pyrochlore Lu2Ti2O7(210) | r²SCAN | surface energy 1.64 J/m²